At the r2SCAN+rVV10 level, KMoO3 (Pm-3m, No. 221) shows a bulk modulus K of 214 GPa.
According to r2SCAN+rVV10, BiIn2Te4 (I4/m, No. 87) has a bulk modulus K of 20 GPa.
At the r2SCAN+rVV10 level, SF4 (Fdd2) shows a bulk modulus K of 8 GPa.
According to r2SCAN+rVV10, (NH4)2K10NaZn6RhF28 (P1, No. 1) has a bulk modulus K of 57 GPa.